Calculated properties

When the reaction Si2H6* + Cl* → SiH3SiH2* + HCl* on Si-terminated MnP-type RhSi(011) (axes b < a < c) precovered with 8.8 Cl per nm² (1.58 nm² cell) is calculated with harmonic transition-state theory on r²SCAN+rVV10//rev-vdW-DF2 (remark: the same calculation in rev-vdW-DF2 missed its lab check on clean surfaces' barriers; an adsorbed state may be short-lived; a lower minimum lies just before the saddle; DFT didn't follow the whole path), the base-10 logarithm of the per-site forward rate constant in s⁻¹ at 200 °C and unit coverages is 4.5, the base-10 logarithm of the per-site forward rate constant in s⁻¹ at 300 °C and unit coverages is 5.5 and the base-10 logarithm of the per-site forward rate constant in s⁻¹ at 400 °C and unit coverages is 6.3.
We ran PBEsol ΔSCF on r²SCAN+rVV10 geometries on an N atom (in C8H26HfN4; bonded to H, 2 C and Hf; donating an H bond to O; one of 2 alike) of reacted Hf(NMe2)4 (turned into C8H26HfN4 (with H2 from the slab, on O)) on hydroxylated (010) surface of β-Ga₂O₃ with OH densities of 5.8 nm⁻² (terminal) and 5.8 nm⁻² (bridging) (areal coverage of 0.73 per square nanometer) (remark: its lab check passed, but had no case like this; other products may be lower) and found that its N 1s binding energy (referenced to the vacuum level of the adsorbate-free surface, calibrated to one measured line) is 404.67 eV.
We ran rev-vdW-DF2 on a cluster of 3 zinc atoms on hydroxylated monoclinic HfO₂(-111) with 2.3 terminal OH per nm² and 2.3 bridging OH per nm² (unreacted adsorbed state) (remark: the same calculation in r2SCAN+rVV10 missed its lab check) and found that its relative energy of the upright or heaped isomer with respect to the flat-lying isomer is 0.03 eV.
We ran r²SCAN ΔSCF on r²SCAN+rVV10 geometries on an I atom (in I3Si; bonded to Si) of reacted SiI4 (split into I3Si (on Ti) and I (on Ti)) on pristine TiN (100) facet (areal coverage of 0.86 per square nanometer) (remark: its lab check passed, but had no case like this; other products may be lower; a charge-transfer final state, so the main line may lie higher) and found that its I 3d5/2 BE (vs. E_F, one-point calibration to experiment) is 620.19 eV.
When rutile TiO2 with 4 interstitial H and 1 Ti vacancy in 16 formula units (lowest arrangement found, stress-free, space group P1) is calculated with r²SCAN+rVV10 (remark: not checked against measurements; the rutile cell can't hold a distortion that may lower it), the average distance from Ti to its bonded neighbors is 1.950 angstrom, the shortest Ti bond length is 1.777 angstrom, the effective coordination number of Ti is 5.8, the largest deviation of Ti from its ideal lattice site is 0.17 angstrom, the largest deviation of O from its ideal lattice site is 0.15 angstrom and the average distance from H to its bonded neighbors is 0.981 angstrom.
When a Ga atom (bonded to 4 O; to 5 O without the defect; 3.42 Å from the defect) at an O vacancy (charge +2; the missing O was bonded to 2 Ga and 1 Zn; nearest metals Ga at 2.3 Å, Ga at 2.5 Å, Ga at 2.6 Å, Zn at 3.1 Å and Ga at 3.4 Å) in a-Ga-Zn-O (cation ratio Ga:Zn = 2:1) is calculated with HSE06 on r²SCAN geometries (remark: such values missed their lab check; a learned potential made the glass), the C_Q(⁷¹Ga) is 14.2 MHz.
When Se-site-doped 2H-WSe₂ (P63/mmc) with an atomic ratio F/(Se + F) of 2.08% (6.7×10²⁰ cm⁻³) (bulk layered crystal, periodic neutral dopants, undoped r2SCAN+rVV10 lattice, site symmetry m, no SOC) is calculated with r²SCAN on r²SCAN+rVV10 geometries (remark: not checked against measurements; another form is close in energy, and other methods may prefer it), the M_tot per dopant is 1 Bohr magnetons, the local spin moment m_F is 0.04 Bohr magnetons and the magnetic moment on the atoms neighboring F is 0.73 Bohr magnetons.
We ran r²SCAN+rVV10 on an m-HfO₂ (111) slab in vacuum (P21/c, 6 cation layers) (bare, defects per 49 Å²: 2 La on Hf and 1 V_O, dopant position: cation layer 2 (surface = 1)) (remark: not checked against measurements) and found that its energy of solution of lanthanum from hexagonal La₂O₃, forming monoclinic HfO₂ is 0.213 eV per La and its doping-induced change in the vacuum level difference (dopant-side surface minus opposite surface) is -0.89 eV.
We ran ωB97M-V//ωB97X-D3(BJ) on gaseous GeMe3(dmp) (name: (3-dimethylaminopropyl)trimethylgermane) and found that its weight of N-centered 2p orbitals in the vertical-ionization hole orbital is 66 %, its weight of H-centered 1s orbitals in the vertical-ionization hole orbital is 22 %, its weight of C-centered 2p orbitals in the vertical-ionization hole orbital is 6 %, its weight of N-centered 2s orbitals in the vertical-ionization hole orbital is 4 % and its rms radius of the orbital vacated by ionization without geometry relaxation is 1.5 angstrom.
When a Zn atom (bonded to 4 O; 3.07 Å from the defect) at interstitial H (charge -1; as H on metal; nearest metals Zn at 1.6 Å, Zn at 1.7 Å, Zn at 2.4 Å, Zn at 2.4 Å and Zn at 3.0 Å) in a-Ga-Zn-O (cation ratio Ga:Zn = 1:5) is calculated with r2SCAN meta-GGA (remark: such values missed their lab check; a learned potential made the glass; usually not the lowest form at this charge), the ⁶⁷Zn C_Q is -19.4 MHz and the electric-field-gradient (EFG) asymmetry η is 0.56.
When an O atom (of a hydroxyl; neighbours Ga at 1.89 Å (which has 4 O), Zn at 2.17 Å (5 O), In at 2.19 Å (5 O); H at 1.012 Å; 1.01 Å from the defect) at interstitial H (charge +1; as a hydroxyl; nearest metals Ga at 2.5 Å, In at 2.6 Å, In at 2.6 Å, Zn at 2.8 Å and In at 2.9 Å) in In-Ga-Zn oxide (amorphous, 2:1:1 metal atomic ratio) (broadening width 1 eV, energies corrected to reproduce the experimental peak in ZnO) is calculated with LAK with a full core hole on r²SCAN geometries (remark: such values missed their lab check; a learned potential made the glass), the O K-edge absorption onset at a cross section of 0.25 Mb is 533.84 eV, the centroid energy of the O K-edge absorption spectrum between 528 and 548 eV is 539.95 eV, the O K-edge XANES peak energy (peak 1 of 2) is 535.7 eV and the photon energy of O K-edge absorption peak 2 of 2 is 539.6 eV.
When H₃O⁺-mediated Al–N bond hydrolysis in AlCl₂(H₂O)–NH₂ (AlN cluster model) in aqueous solution (hydrolysis in 1 M etchant with 3 extra explicit solvent waters) is calculated with ωB97M-V/C-PCM//B3LYP-D4 (remark: this method missed its lab check; the change with temperature is unreliable; the metal has fewer neighbors than in many solids, so may react far more easily than its film; the metal may hold too few waters; ωB97M-V's barriers on metals are below measured ones), the log10 of the per-bond transition state theory rate in s⁻¹ at 80 °C in 1 M etchant is 3.8 and the log10 of the per-bond transition state theory rate in s⁻¹ at 160 °C in 1 M etchant is 5.6.
When a Sc-on-Al substitution complexed with a H interstitial in 2H-AlN (total spin moment of 0 μB in the +1 charge state and 1 μB in the 0 charge state, with a metastable structure in the 0 charge state) is calculated with r2SCAN meta-GGA (remark: one charge is never the lowest (negative U); such values missed their lab check), the photoluminescence linewidth at 0 K for recombination of a valence-band hole with the defect in charge state 0 is 0.63 eV.
We ran r2SCAN meta-GGA on an O atom (bonded to 2 In and 2 Zn; 2.50 Å from the defect) at an O vacancy with one H 2.3 Å away (charge -1; as H on metal; the missing O was bonded to 3 In and 1 Ga; the metals nearest to the vacant site are Ga at 1.8 Å, In at 2.1 Å, In at 2.3 Å, In at 2.7 Å and Zn at 3.0 Å) in In-Ga-Zn oxide (amorphous, 3:1:2 metal atomic ratio) (remark: such values missed their lab check; a learned potential made the glass; the structure isn't a minimum in HSE06; it may ionize in a larger cell; metals trap two of the electrons, and in HSE06 such forms are almost never as stable as charge +1) and found that its ¹⁷O quadrupole coupling C_Q (eQV_zz/h) is 1.59 MHz and its electric-field-gradient (EFG) asymmetry η is 0.45.
When the band of the symmetric Zn-F stretch of F bonded to two Zn (4 modes per cell) on fluorinated wurtzite ZnO(10-10), with 11.9 F per nm² (1.3 nm² cell) is calculated with r²SCAN+rVV10 (remark: such values missed their lab check in r2SCAN+rVV10), the minimum harmonic wavenumber among the band's modes is 407 cm^-1 and the harmonic vibrational frequency of the band's highest mode is 439 cm^-1.
We ran PW6B95-D3(BJ)//ωB97X-D3(BJ) on the gas-phase protolysis Ti(CH3)2Cp2 + HI → Ti(CH3)Cp2I + CH4 (remark: the same calculation in ωB97M-V missed its lab check on activation energies) and found that its singlet TS enthalpy at 298 K with respect to the isolated reactants (step 2 of 2) is -62.8 kJ/mol.